Simulation summary

Crystal	Space group	Theory	Net moment [μB/atom]
Sc₄N₃S	C2/m, no. 12	DFT (r2SCAN)	0.00
TiTc₂Si₆	I4/mmm, no. 139	DFT (r2SCAN)	0.00
NaTlO	C2/m, no. 12	r2SCAN+rVV10	0.00
SrIn2O4	Fd-3m	DFT (r2SCAN)	0.00
Ba₂PbO₃	P1̄, no. 2	r2SCAN+rVV10	0.00
Ba₂TaN₃	C2/c, no. 15	r2SCAN+rVV10	0.00
Bi₂ThO₃S₂	P4/nmm, no. 129	r2SCAN+rVV10	0.00
InSbTe2	I41/amd	DFT (r2SCAN)	0.00